Simulation summary

formula; system; method; remark; excess stress per surface in the direction of the 5.25 Å cell edge (positive values tensile) [N/m]; surface excess stress per side of the slab, at right angles to the 5.25 Å cell axis (negative if compressive) [N/m]; magnitude of the excess shear stress per face along the 5.25 Å cell edge [N/m]
freestanding Hf0.5Zr0.5O2 membrane with (011) faces and 6 cation layers, derived from the polar oIII polymorph (Pca2_1); polar axis along c, alternating Hf and Zr planes, clean surfaces; r2SCAN+rVV10; "not checked against measurements; includes the effect of the field from its faces' net charge; it may have no barrier to the lower form; only metastable"; 0.03; 4.22; 0.92